Simulation summary

Formula & Space group & Case & Theory & Remark & Maximum zone-center phonon frequency (no LO-TO splitting) [cm⁻¹] \\
\hline
rhombohedral ordered Cd$_{0.8}$Hg$_{0.2}$Te & R3m & shear strain of +1.5% between the [11$\bar{2}$0] and [0001] directions & DFT-PBEsol & without LO-TO splitting & 157 \\